| Compound | Space group | Case | Functional | Minimum Cl–C interatomic distance in charge state +2 [Å] | Magnitude of the Cl displacement from its lattice site for defect charge +2 [Å] | Minimum Cl–C interatomic distance in charge state +1 [Å] | Magnitude of the Cl displacement from its lattice site for defect charge +1 [Å] | Minimum Cl–C interatomic distance in charge state 0 [Å] | Magnitude of the Cl displacement from its lattice site for defect charge 0 [Å] |
|---|---|---|---|---|---|---|---|---|---|
| C | Fd-3m | Cl on C's site | DD-RSH-CAM | 1.75 | 0.17 | 1.74 | 0.33 | 1.72 | 0.34 |